Simulation summary

B2 Ga1 Rh5 Sc2 (space group P4/mbm), at the r2SCAN equilibrium geometry by PBEsol => average Fermi velocity 3.74 ×10⁵ m/s